Computed values

formula  symmetry  case  theory  remark  formation energy [eV/atom]  experiment
Zr<sub>2</sub>TiSe<sub>3</sub>Te<sub>3</sub>  P3m1, no. 156  -  r2SCAN+rVV10  -  -1.19  -
Mo<sub>3</sub>NbS<sub>2</sub>Se<sub>6</sub>  P-6m2, no. 187  -  HSE06+D3(BJ)  doubtful: it includes the strain energy of another functional's geometry  -0.84  -
In4GaAs5  I-4  -  PET-OMat-S (machine-learned potential)  -  -0.25  -
Sn<sub>4</sub>InBa  Immm, no. 71  -  WC  doubtful: it includes the strain energy of another functional's geometry  -0.36  -
LaCu5  F-43m  -  r2SCAN-L  -  -0.11  LaCu5 (P6/mmm): formation enthalpy = -75.7 kJ/mol (298 K)
Al<sub>2</sub>ScP<sub>6</sub>  P6/mmm, no. 191  -  DFT (LDA)  -  -0.04  -
CoRh<sub>3</sub>Ru<sub>4</sub>  Pm, no. 6  -  BEEF-vdW  doubtful: it includes the strain energy of another functional's geometry  0.08  -
PtPdNiSi3  Pm  -  DFT-r2SCAN  -  -0.46  -
AlCr<sub>2</sub>MoC<sub>2</sub>  P6<sub>3</sub>/mmc, no. 194  -  r2SCAN+rVV10  -  -0.12  -
Al<sub>6</sub>Mn<sub>2</sub>CeLa  Fm-3m, no. 225  -  DFT-PBEsol  -  -0.29  -
C<sub>5</sub>FeTe<sub>5</sub>  C2/c, no. 15  -  MS-PBEl  doubtful: it includes the strain energy of another functional's geometry  1.38  -
Sn<sub>2</sub>BaCs<sub>2</sub>Te<sub>4</sub>  C2/m, no. 12  -  DFT-HSE06  -  -1.02  -
AgCo<sub>2</sub>S<sub>4</sub>  Fd-3m, no. 227  -  DFT-HSE06  doubtful: it includes the strain energy of another functional's geometry  -0.37  -
ReBaF<sub>6</sub>  R-3, no. 148  -  vdW-DF  doubtful: it includes the strain energy of another functional's geometry  -2.99  -
Al<sub>2</sub>MnGe  Cmcm, no. 63  spin-polarized, FM  MS1  doubtful  -0.13  -
CaS<sub>2</sub>C<sub>2</sub>O<sub>6</sub>Cl<sub>6</sub>  R-3, no. 148  -  r2SCAN+D3(BJ)  doubtful: it includes the strain energy of another functional's geometry  -1.16  -
Pb<sub>2</sub>S<sub>3</sub>  C2/c, no. 15  -  PET-OMAD-S (machine-learned potential)  -  -0.36  -
Mg2Ge2Sb3P  C2  -  r2SCAN-L  doubtful: it includes the strain energy of another functional's geometry  -0.18  -
NiO<sub>2</sub>F  C222<sub>1</sub>, no. 20  -  DFT-PBEsol  -  -0.76  -
Sc<sub>2</sub>Pb<sub>2</sub>S<sub>3</sub>Po<sub>2</sub>  P-3m1, no. 164  -  rVV10  -  -0.99  -
MoBaSe<sub>3</sub>  P6<sub>3</sub>/mmc, no. 194  -  DFT (LDA)  doubtful: it includes the strain energy of another functional's geometry  -1.00  -
GaAlAg<sub>6</sub>Mg<sub>8</sub>  I4/mmm, no. 139  -  DFT-r2SCAN  -  -0.16  -
Sn<sub>2</sub>TiWSe<sub>8</sub>  C2/m, no. 12  -  PET-OMAD-S (machine-learned potential)  -  -0.49  -
WNb<sub>2</sub>Se<sub>6</sub>  C2/m, no. 12  -  rev-vdW-DF2  doubtful: it includes the strain energy of another functional's geometry  -0.69  -